DFT results

formula & space group & case & functional & computed band gap E$_{g}$ [eV] \\
\hline
CuHgInTe$_{3}$ & P1 & - & HSEsol & 0.42 \\
Ag$_{2}$O$_{4}$PTl & I$\bar{4}$2m & in the unit cell of Na$_{2}$TlPO$_{4}$ & DFT (r2SCAN) & 2.24 \\